First-principles data

formula  system  method  remark  surface stress along the cell's 5.04 Å edge (positive if tensile) [N/m]  surface stress perpendicular to the cell's 5.04 Å edge (positive if tensile) [N/m]  magnitude of the shear surface stress along the cell's 5.04 Å edge [N/m]
free-standing (112) slab of tetragonal (P42/nmc) HfO$_2$ with 8 cation layers  indexed on a 3.6 × 3.6 × 5.2 Å cell, with 2 H2O taken up on each face per 36 Å² cell  r2SCAN+rVV10  not checked against measurements; it may have no barrier to the lower form; only metastable  -1.88  6.74  0.52
a free-standing (101) film of 12 cation layers cut from polar orthorhombic (Pca21) Hf0.5Zr0.5O2  polar axis c, Hf and Zr in alternate planes, with 3 H2O taken up on each face and 1 × (H⁺ taken off on the positive face and H⁺ added on the negative face) per 37 Å² cell  r2SCAN+rVV10  not checked against measurements  0.41  1.37  0.91